Simulation summary

Task: estimate the r²SCAN result for cubic Rb2HgF6 (rubidium mercury fluoride) (Fm-3m, no. 225) (+1.6% [001] uniaxial strain).
Answer: calculated band-gap energy 0.00 eV